First-principles data

crystal	system	method	remark	incorporation energy per incorporated Al, from α-Al2O3 plus HF, with m-HfO$_2$ and H$_2$O as by-products [eV per Al]	size of the change in the vacuum-level discontinuity caused by doping [eV]
unsupported (100) nanosheet comprising 6 cationic layers of orthorhombic Pca21-HfO$_2$	polar axis c, 1×2 cell, bare, doped with 1 Al for Hf and 1 F for O per 51 Å² cell, dopants in the middle layers	PBEsol on r2SCAN+rVV10 geometries	not checked against measurements; the doped film is only metastable; includes a rearrangement of a face	-0.087	0.15